clean (001) face of TiSi₂ in the C54 structure, Mo atom (in C6MoO5; bonded to 6 C) of reacted Mo(CO)6 (split into C6MoO5 (on Si and Ti) and O (on Si and Ti)), θ = 0.64 nm⁻²; r2SCAN ΔSCF on r2SCAN+rVV10 geometries (remark: its lab check passed, but had no case like this; the thin slab distorts; the surface is metastable, as it has a lower form; its calibration, in a metal, may not carry over; other products may be lower; less sure for a transition metal in a compound); core-level Mo 3d5/2 binding energy (from the Fermi level, calibrated to one measured line): 228.27 eV
bare (110) face of InP, Mo atom (bonded to 6 F, and to P of the surface) of intact adsorbed MoF6, θ = 0.68 nm⁻²; HSE06 ΔSCF on r2SCAN+rVV10 geometries (remark: its lab check passed, but had no case like this; its calibration, in a metal, may not carry over; less sure, as electrons probably drifted into a level that the hole pulls down; functionals disagree widely; less sure for a transition metal in a compound); core-level Mo 3d5/2 binding energy (from the vacuum level of the adsorbate-free surface, calibrated to one measured line): 238.78 eV
m-HfO₂(010) between Mo(110) electrodes, Mo atom (bonded to 1 O at 2.23 Å, 9 Mo at 2.65 to 3.32 Å and 1 Al at 2.71 Å; bonded to the added Al; in the electrode's outer plane) at Al on Mo's site (in the electrode's outer plane) in a stack; LAK ΔSCF on r2SCAN geometries (remark: atoms' shifts narrowly missed their lab check; one small model of the interface); core-level Mo 3d5/2 binding energy (from the Fermi level, calibrated to one measured line): 228.13 eV; core-level Mo 3d binding-energy shift (relative to the mean line inside the electrode without the defect): -0.05 eV
pristine molybdenum (110) substrate, surface Mo atom (bonded to 2 H and 10 Mo; 0.1 Å above the adsorbate-free surface's top heavy atom) beside reacted SiH3(NMe2) (split into C2H6NSi (on Mo) and 3 × H (on Mo)), θ = 0.89 nm⁻²; RPBE ΔSCF on r2SCAN+rVV10 geometries (remark: its lab check passed, but had no case like this; other products may be lower); core-level Mo 3d5/2 binding energy (from the Fermi level, calibrated to one measured line): 227.84 eV; core-level Mo 3d5/2 binding-energy shift (relative to the substrate's own line): -0.05 eV
AlN(10-10), with one F on each top Al and one H on each top N, Mo atom (bonded to 2 O and 2 Cl, and to 2 F of the surface) of intact adsorbed MoO2Cl2, θ = 1.08 nm⁻²; PBEsol ΔSCF on r2SCAN+rVV10 geometries (remark: its lab check passed, but had no case like this; its calibration, in a metal, may not carry over; functionals disagree widely; less sure for a transition metal in a compound); core-level Mo 3d5/2 binding energy (from the vacuum level of the adsorbate-free surface, calibrated to one measured line): 238.01 eV